Computed values

Formula; Space group; Case; Theory; Remark; Result
the reaction chd* → cyclo[CH2CHCHCHCHCH]* + H* on Rh(111) precovered with 1.9 acac per nm²; -; 1.57 nm² cell, acac: acetylacetonate, chd: 1,3-cyclohexadiene; r2SCAN+rVV10//rev-vdW-DF2; "the same calculation in rev-vdW-DF2 missed its lab check on clean surfaces' barriers; any barrier to entering the layer is left out; the slab's lower magnetic state isn't used"; transition-state energy relative to the gas-phase reactant -2.30 eV
HfZrO4; Pc, monoclinic; tungsten substitutional on hafnium neighboring a magnesium substitutional on hafnium, polar orthorhombic phase, Hf and Zr in alternate (001) planes, charge -2, spin 1, about C1 symmetry, nucleus: O with 1 W at 2.02 Å and 2 Zr at 2.06 to 2.16 Å, 2.02 Å from the atom with the most spin; r2SCAN on HSE06 geometries; in a test radical the isotropic part was over 25% off the all-electron value; "¹⁷O Fermi contact term -2.43 MHz; anisotropic ¹⁷O hyperfine coupling constant b (A∥ = a + 2b) 2.53 MHz"
amorphous Cr3Si; -; melt-quenched, begun with parallel moments; GGA-PBEsol; "from only one cell; a learned potential made the glass"; "dens. 6.59 g/cm^3; volume change from the Pm-3n crystal with as many atoms (uncertain by 0.5 points or more) 4.6 %"
ZnSe (F-43m) with I replacing 3.12% of the Se atoms (6.9×10²⁰ cm⁻³); -; periodically repeated neutral dopants, lattice constants fixed at the undoped r2SCAN values, no SOC; r²SCAN; the same calculation in HSE06 missed its lab check; "band-filling shift of the absorption edge for as many electrons in the rigid bands of the dopant-free host 1.286 eV; optical effective mass m*_opt from rigidly filling the undoped host's conduction band with as many electrons 0.390 m_0; unscreened plasma frequency ħω_p (rigid-band model of the undoped host, same electron density) 1.56 eV"
amorphous-state AlOF; -; ligand transfer F* + Ga(CH3)3 → CH3* + GaF(CH3)2, which hands CH3 to a top Al atom (originally bonded to 4 F and 2 O), 1.39 nm^2 surface supercell; RPBE//r2SCAN+rVV10; "not checked against measurements; one site of one small amorphous model; the starting site has a lower form"; "adsorption energy of the reactant in the initial state, negative when bound 0.34 eV; final-state energy before desorption, relative to the separated reactants 1.00 eV"
SiH3 adsorbed on Co/Si-terminated CoSi(100) precovered with 3.2 Me-amd per nm²; -; 1.56 nm² cell, Me-amd: N,N'-dimethylacetamidinate; r2SCAN+rVV10//rev-vdW-DF2; "the same calculation in rev-vdW-DF2 missed its lab check on clean surfaces; the layer has a lower arrangement that the search missed; the slab's lower magnetic state isn't used; the clean surface's cell may differ in width"; change in adsorption energy relative to the clean surface (positive = weaker binding) 0.51 eV
reaction Hf(CH3O)(MeCp)2(NH3)* → Hf(CH3O)(MeCp)2(NH2)* + H* on Hf/N-terminated HfN(100); -; -; r2SCAN+rVV10//rev-vdW-DF2; this method puts whole depositions too far uphill; reaction energy E_rxn, non-interacting separate adsorbates -1.97 eV
reaction W(CH3)6* + O* → W(CH2)(CH3)5* + OH* on the W(110) surface; -; -; harmonic transition-state theory on rev-vdW-DF2; this method missed its lab check on barriers; "log10 k_fwd (s⁻¹ per site, unit coverages) at 200 °C 1.0; log10 k_fwd (s⁻¹ per site, unit coverages) at 300 °C 2.9; log10 k_fwd (s⁻¹ per site, unit coverages) at 400 °C 4.2; log10 of the reverse rate constant in s⁻¹ at 300 °C, per site at unit coverages -12.2"
reaction Ir(cod)(Cp)* → Ir(Cp)* + cod* on Ir(100); -; cod: 1,5-cyclooctadiene; harmonic transition-state theory on optB88-vdW//rev-vdW-DF2; "the same calculation in rev-vdW-DF2 missed its lab check on barriers; only an estimate, as no saddle converged"; "lg(k_fwd/s⁻¹) at 200 °C -17.8; lg(k_fwd/s⁻¹) at 300 °C -12.5; lg(k_fwd/s⁻¹) at 400 °C -8.7; log10 of the reverse rate constant in s⁻¹ at 300 °C, per site at unit coverages -41.6; base-10 logarithm of the reactive sticking coefficient at 300 °C -15.1"
polar orthorhombic (Pca21) HfO2 with Sr on 3.12% of the cation sites, compensating vacancies on 1.56% of the O sites and uncompensated vacancies on 3.12% of the O sites; -; stress-free, one quasi-random Hf31SrO61 cell; r2SCAN+rVV10; -; "mean qB(Sr) 1.58 e; mean qB(Hf) 2.64 e; mean qB(O) -1.37 e"
Si; -; antimony at a substitutional site neighboring sulfur at a substitutional site, charge-state-specific ground-state geometry; DD-r2SCAN; -; "trace of the relaxation volume tensor for q = +1, EF at the VBM 10.8 Å3; V_rel (q = +1, EF = CBM) 8.1 Å3; strain derivative of the defect formation energy, dE_f/dε, for biaxial tension in the (001) plane, q = +1, EF at the VBM -84 meV/%; strain derivative of the defect formation energy for uniaxial stress along [110] (tensile strain positive), charge state +1, EF at the VBM, minimum over defect orientations -88 meV/%; maximum strain derivative of the defect formation energy over orientations, uniaxial tension along [110], charge state +1, Fermi level at the VBM 9 meV/%"
α-quartz GeO2; P3_121, trigonal; yttrium substitutional on germanium neighboring a nitrogen substitutional on oxygen, charge 0, spin 1, about C1 symmetry, nucleus: Ge with 3 O at 1.74 Å and 1 N at 1.87 Å, 1.87 Å from the atom with the most spin; PBEsol on HSE06 geometries; -; "e²qQ/h of ⁷³Ge -13.4 MHz; atomic spin population (Voronoi partitioning) 0.007 electrons"
second transition state in the aqueous oxidation of the Si-Si bond of SiF3-SiH2F (a cluster model of silicon) by H2O2; -; "3 further explicit waters, etchant at 1 mol/L, multistep oxidation; at this point: H transfer"; B3LYP-D4/C-PCM; -; "internuclear distance of the scissile Si–Si bond to the leaving group 2.355 angstrom; abs(ν_imag) 456 cm^-1"
β-Si3N4(0001) surface with 6.0 NH2 groups and 6.0 NH groups per nm²; -; etch step (*N)2(*NH)SiCl + HF(g) → (*N)(*NH)SiClF + *NH (HF breaking the Si-N back bond (to *N)), supercell cross-section 1.50 nm²; RPBE//r2SCAN+rVV10; "r2SCAN+rVV10 missed its lab check on barriers; a higher saddle may lie on the way; the saddle covers only a later part of the step"; "energy barrier from the adsorbed reactants to the transition state 1.83 eV; transition-state energy minus the sum of the isolated reactant energies 1.36 eV"
α-cristobalite SiO2(101) with 4.9 single silanols per nm²; -; "reaction Mg-O-H* + ZrCl4 → Mg-O-ZrCl3* + HCl (next cycle's ligand exchange; following O-H* + MgCp2 → O-Mg(C5H5)* + CpH and then O-Mg(C5H5)* + H2O → O-Mg(OH)* + CpH; the grafted Mg is bonded to two O and one OH of the surface), 1.63 nm² cell"; r2SCAN+rVV10; "not checked against measurements; the reference surface relaxed to a lower form; the starting fragment isn't quite the equation's; the surface rearranged as it relaxed"; reaction energy from separated reactants to separated products -0.30 eV
monoclinic HfO2; -; lutetium substitutional on hafnium neighboring a lanthanum substitutional on hafnium, charge -1, spin 1/2, about C1 symmetry, nucleus: O with 3 Hf at 2.13 to 2.21 Å and 1 La at 2.43 Å, 4.45 Å from the atom with the most spin; HSE; this charge is never the stable one; "¹⁷O principal hyperfine coupling constant (smallest in magnitude) -1.18 MHz; intermediate-magnitude principal value of the ¹⁷O hyperfine tensor -1.22 MHz; ¹⁷O principal hyperfine coupling constant (largest in magnitude) -7.32 MHz; core correction A1c to the ¹⁷O Fermi-contact hyperfine coupling 1.64 MHz"
reaction NiCp2* → Ni(Cp)* + (Cp)* on Ni/Si-terminated NiSi(010) (axes b < a < c); -; -; harmonic transition-state theory on r2SCAN+rVV10//rev-vdW-DF2; "the same calculation in rev-vdW-DF2 missed its lab check on barriers; the path may rise further; only an estimate, as no saddle converged"; "lg(k_fwd/s⁻¹) at 200 °C 1.8; lg(k_fwd/s⁻¹) at 300 °C 3.6; lg(k_fwd/s⁻¹) at 400 °C 4.9; log10 of the reverse rate constant in s⁻¹ at 300 °C, per site at unit coverages -20.5; base-10 logarithm of the reactive sticking coefficient at 300 °C 0.0"
GaP (F-43m) with S on 3.12% of the P sites (7.7×10²⁰ cm⁻³); -; periodic array of neutral dopants, at the undoped r2SCAN lattice, no spin-orbit coupling; TASK on r2SCAN geometries; "the same calculation in HSE06 missed its lab check; the sampled k-points may miss some valleys"; "conductivity effective mass of the undoped host with an equal electron concentration in jellium 0.402 m_0; bare plasma energy of the jellium-doped host at the same electron density 1.63 eV"
Cu(P(CH3)3)(acac) adsorbed on Al-terminated θ-CuAl2(001) precovered with 16.4 H per nm²; -; 1.83 nm² cell, acac: acetylacetonate; rev-vdW-DF2; "this method missed its lab check on clean surfaces; the surface itself rearranges; a bond is so stretched that an adsorbate may be little more than its pieces; the layer rearranges into a higher form than its reference, and a lower one may exist; an adsorbed state may be short-lived; it may split as it lands; may include a further rebuilding of the surface"; Ead (negative = bound) -2.05 eV
gaseous ZrPh(OMe)3; -; name: trimethoxo(phenyl)zirconium; binary-encounter-Bethe (BEB) theory on G0W0 levels//ωB97X-D3(BJ); not checked against measurements; "maximum total electron-impact ionization cross section 34.5 Å²; electron impact energy at maximum σ_ion 75 eV"
clean AlSb(110); -; "reaction Al(CH3)3(g) → Al(CH3)2* + CH3* (dissociative adsorption; Al(CH3)2 goes to the Sb atom and CH3 to the Al atom) at two bonded surface atoms (bare Al and bare Sb), 1.61 nm² cell"; ωB97M-V//r2SCAN+rVV10; not checked against measurements; "ΔE_ads before reaction (negative if bound) -1.24 eV; reaction energy relative to the separated reactants -1.53 eV"
In/1T-SnS2 monolayer (single adatom); -; -; r2SCAN+rVV10; "this method missed its lab check on barriers; may depend on the cell and k-mesh"; Ea for hopping along the fast-diffusion direction 0.127 eV
adsorbate-free Nb(110) surface; -; ordered monolayer of the phosphonic acid C6H7O3P (R-PO(OH)2 → RPO3H* + ½ H2, R = phenyl), surface density 4.34 molecules per nm², 2 in each cell; optB88-vdW on rev-vdW-DF2 geometries; "this kind of calculation missed its lab check; such changes were mostly too negative; noisy by about 0.05 eV"; ΔWF upon coating -2.44 eV
Zr on Ru's site in amorphous Ru50Ti50; -; mean over sites; PBEsol on r2SCAN geometries; "not checked against measurements; a learned potential made the glass; only 2 sites gave a value; sites were chosen for an easy hop of the host's atom"; attractive interaction energy with a neighbouring Ru vacancy (negative if repulsive) -0.08 eV